Crystal	Space group	Method	Result
BeSe	P42/mnm	r2SCAN	Be-projected ⟨ω_ph⟩ 466 cm^-1; Se-projected ⟨ω_ph⟩ 165 cm^-1
Ba2N3W	P-1	r2SCAN	Ba-projected ⟨ω_ph⟩ 95 cm^-1; W-projected ⟨ω_ph⟩ 180 cm^-1; N-projected ⟨ω_ph⟩ 439 cm^-1
Ba2F2Se2Zn	P-4m2	r2SCAN	Ba-projected ⟨ω_ph⟩ 101 cm^-1; Zn-projected ⟨ω_ph⟩ 131 cm^-1; Se-projected ⟨ω_ph⟩ 124 cm^-1; F-projected ⟨ω_ph⟩ 233 cm^-1
NiS4Ti2	C2/m	r2SCAN	Ni-projected ⟨ω_ph⟩ 133 cm^-1; Ti-projected ⟨ω_ph⟩ 200 cm^-1; S-projected ⟨ω_ph⟩ 274 cm^-1
B6HoO18ScSr6	R-3	r2SCAN	Sr-projected ⟨ω_ph⟩ 134 cm^-1; Ho-projected ⟨ω_ph⟩ 132 cm^-1; Sc-projected ⟨ω_ph⟩ 306 cm^-1; B-projected ⟨ω_ph⟩ 901 cm^-1; O-projected ⟨ω_ph⟩ 465 cm^-1
YGeF7	P21	r2SCAN	Y-projected ⟨ω_ph⟩ 199 cm^-1; Ge-projected ⟨ω_ph⟩ 323 cm^-1; F-projected ⟨ω_ph⟩ 323 cm^-1
Cu3VTe3Se	R3m	r2SCAN	Cu-projected ⟨ω_ph⟩ 143 cm^-1; V-projected ⟨ω_ph⟩ 269 cm^-1; Te-projected ⟨ω_ph⟩ 121 cm^-1; Se-projected ⟨ω_ph⟩ 162 cm^-1
Ba2MnIrO6	Fm-3m	r2SCAN+U	Ba-projected ⟨ω_ph⟩ 104 cm^-1; Mn-projected ⟨ω_ph⟩ 171 cm^-1; Ir-projected ⟨ω_ph⟩ 185 cm^-1; O-projected ⟨ω_ph⟩ 347 cm^-1
As4Hf2Ni2Rh2Ti	Pm	r2SCAN	Hf-projected ⟨ω_ph⟩ 113 cm^-1; Ti-projected ⟨ω_ph⟩ 218 cm^-1; Ni-projected ⟨ω_ph⟩ 182 cm^-1; Rh-projected ⟨ω_ph⟩ 141 cm^-1; As-projected ⟨ω_ph⟩ 191 cm^-1
omega-B2W	-	r2SCAN	W-projected ⟨ω_ph⟩ 167 cm^-1; B-projected ⟨ω_ph⟩ 637 cm^-1
Ba4Mn3ScO12	R-3m	r2SCAN+U	average phonon frequency 314 cm^-1; Θ_D from the first moment of the phonon DOS 603 K; largest gap in the vibrational density of states (VDOS) 49 cm^-1; zero-point energy 58.4 meV atom⁻¹; specific heat c_v at 298 K 0.422 J g⁻¹ K⁻¹
Ni(NO3)3	Ima2	r2SCAN+U	Ni-projected ⟨ω_ph⟩ 236 cm^-1; N-projected ⟨ω_ph⟩ 879 cm^-1; O-projected ⟨ω_ph⟩ 477 cm^-1
HoO4V	I41/a	r2SCAN	Ho-projected ⟨ω_ph⟩ 129 cm^-1; V-projected ⟨ω_ph⟩ 407 cm^-1; O-projected ⟨ω_ph⟩ 447 cm^-1
Pb3SeZr5	P63/mcm	r2SCAN	Zr-projected ⟨ω_ph⟩ 150 cm^-1; Pb-projected ⟨ω_ph⟩ 99 cm^-1; Se-projected ⟨ω_ph⟩ 165 cm^-1
RbFe2S3	Cmcm	r2SCAN	Rb-projected ⟨ω_ph⟩ 59 cm^-1; Fe-projected ⟨ω_ph⟩ 211 cm^-1; S-projected ⟨ω_ph⟩ 234 cm^-1
F5GaSr	C2/c	r2SCAN	Sr-projected ⟨ω_ph⟩ 149 cm^-1; Ga-projected ⟨ω_ph⟩ 258 cm^-1; F-projected ⟨ω_ph⟩ 284 cm^-1
BiNi2O6Y	R3	r2SCAN+U	Y-projected ⟨ω_ph⟩ 179 cm^-1; Bi-projected ⟨ω_ph⟩ 156 cm^-1; Ni-projected ⟨ω_ph⟩ 220 cm^-1; O-projected ⟨ω_ph⟩ 417 cm^-1
CaGeO6Pt	P-31c	r2SCAN	Ca-projected ⟨ω_ph⟩ 198 cm^-1; Pt-projected ⟨ω_ph⟩ 202 cm^-1; Ge-projected ⟨ω_ph⟩ 243 cm^-1; O-projected ⟨ω_ph⟩ 457 cm^-1
cristobalite-type AsBO4	-	r2SCAN	B-projected ⟨ω_ph⟩ 824 cm^-1; As-projected ⟨ω_ph⟩ 340 cm^-1; O-projected ⟨ω_ph⟩ 547 cm^-1
Ca4IrO6	R-3c	r2SCAN	average phonon frequency 306 cm^-1; Θ_D from the first moment of the phonon DOS 587 K; largest gap in the vibrational density of states (VDOS) 12 cm^-1; zero-point energy 56.9 meV atom⁻¹; specific heat c_v at 298 K 0.501 J g⁻¹ K⁻¹
ordered Cs2K0.5Li0.5FeF6	R-3m	r2SCAN+U	Cs-projected ⟨ω_ph⟩ 59 cm^-1; K-projected ⟨ω_ph⟩ 165 cm^-1; Li-projected ⟨ω_ph⟩ 349 cm^-1; Fe-projected ⟨ω_ph⟩ 281 cm^-1; F-projected ⟨ω_ph⟩ 247 cm^-1
Li2O	P42/mnm	r2SCAN	Li-projected ⟨ω_ph⟩ 454 cm^-1; O-projected ⟨ω_ph⟩ 378 cm^-1
Sb2Se2S	R-3m	r2SCAN+rVV10	Sb-projected ⟨ω_ph⟩ 93 cm^-1; Se-projected ⟨ω_ph⟩ 119 cm^-1; S-projected ⟨ω_ph⟩ 170 cm^-1
AsRuTe	P21/c	r2SCAN	Ru-projected ⟨ω_ph⟩ 210 cm^-1; As-projected ⟨ω_ph⟩ 207 cm^-1; Te-projected ⟨ω_ph⟩ 152 cm^-1